Computed values

At the DFT-PBEsol level, Na6O2S (space group P-31m) shows a me* of 0.29 m0.
According to optB88-vdW, Cs3Bi3Te2SSe3 (space group Cm) has a me* of 0.18 m0.
At the HSEsol level, Ag3Sb11 (space group Cm) shows a me* of 0.25 m0.
At the DFT-r2SCAN level, Cd2HgS2Te (space group Imm2) shows a me* of 0.06 m0.
At the DFT-r2SCAN level, BeNa2SnS4 (space group I-4) shows a me* of 0.41 m0.
According to DFT-HSE06, CdHg3S2Te2 (space group Amm2) (remark: doubtful: the gap is so narrow that the bands may be inverted) has a me* of 0.03 m0.
According to AM05, KScTi2O6 (space group Imm2) (remark: doubtful) has a me* of 1.27 m0.
According to DFT-PBEsol, Ag3NbSe4 (space group P-43m) has a me* of 1.17 m0.
According to AM05, LuInV2O8 (space group I-4m2) has a me* of 1.84 m0.
According to DFT-r2SCAN, Na5LiCl3Br3 (space group P1) has a me* of 0.45 m0.
At the PBEsol+D3 level, PbZn3Se2STe (space group Cm) shows a me* of 0.24 m0.
At the DFT-HSE06 level, Zn6Se5O (space group P31m) shows a me* of 0.15 m0.
According to DFT-PBEsol, KLiBe2P2 (space group P-3m1) has a me* of 0.48 m0.
At the mTASK level, BeCN2 (space group I-4m2) shows a me* of 0.65 m0.
At the r2SCAN+rVV10 level, Sn2PtS3Se3 (space group P3m1) shows a me* of 0.42 m0.
According to DFT-r2SCAN, LaNbS4 (space group C2/c) has a me* of 0.53 m0.
At the DFT-HSE06 level, Mg2CdZnSe4 (space group P-4m2) shows a me* of 0.17 m0.
At the DFT-r2SCAN level, Ta2S5 (space group C2/c) shows a me* of 0.28 m0.
At the DFT-PBEsol level, Na2AlI3 (space group Immm) (remark: doubtful) shows a me* of 0.32 m0.
At the DFT-r2SCAN level, Fr3TeSe (space group P-6) (remark: doubtful) shows a me* of 0.51 m0.
At the OFR2 level, Sr2CaTe3 (space group P-3m1) shows a me* of 0.36 m0.
According to DFT-r2SCAN, Rb2AgBi (space group Cmcm) has a me* of 0.19 m0.
At the DFT-PBEsol level, Mg3Zn3S2Te4 (space group Cm) shows a me* of 0.16 m0.
According to rVV10, Pb3Zn3Te4Se2 (space group P1) (remark: doubtful) has a me* of 0.27 m0.